{"formula": "Ga2NiCo", "sg": "No. 99", "xc": "DFT-PBEsol", "bulk modulus K [GPa]": 188}
{"formula": "InPS", "sg": "No. 12", "xc": "rev-vdW-DF2", "bulk modulus K [GPa]": 21}
{"formula": "Ga2CaS4", "sg": "No. 87", "xc": "DFT-PBEsol", "bulk modulus K [GPa]": 23}
{"formula": "Ni2Cr3", "sg": "No. 123", "xc": "MEAM (force field)", "bulk modulus K [GPa]": 194}
{"formula": "Zn2HgCdTe4", "sg": "No. 6", "xc": "SevenNet-l3i5+D3(BJ) (machine-learned potential)", "bulk modulus K [GPa]": 43}
{"formula": "Ag3Cl5", "sg": "No. 12", "xc": "PET-OMat-S (machine-learned potential)", "remark": "doubtful: it relaxed to a cell whose proportions differ from the given one's by over 8%", "bulk modulus K [GPa]": 13}
{"formula": "ZnHgSSe", "sg": "P2/m", "xc": "PET-OMAD-S (machine-learned potential)", "bulk modulus K [GPa]": 83}
{"formula": "Y2TaNbPb2", "sg": "P-4m2", "xc": "DFT-HSE06", "bulk modulus K [GPa]": 96}